First-principles data

Calculations on an O atom (neighbours Zn at 1.93 Å (which has 4 O), Zn at 2.04 Å (4 O), Zn at 2.10 Å (3 O), In at 2.14 Å (5 O); 2.95 Å from the defect) at an O vacancy holding two H (charge 0; as two H on metals; the missing O was bonded to 3 Zn; nearest metals Zn at 1.6 Å, Zn at 2.1 Å, Zn at 2.3 Å, Zn at 3.1 Å and In at 3.7 Å) in non-crystalline InGaZnO$_{4}$ formed by cooling at 270 kelvin per picosecond with r2SCAN meta-GGA (remark: not checked against measurements; a learned potential made the glass; with the core hole its sign may differ) yield an initial-state O 1s binding-energy shift (relative to its element's mean in the defect-free film) of 0.57 eV and an initial-state O 1s binding-energy shift (relative to the same atom without the defect) of 0.31 eV.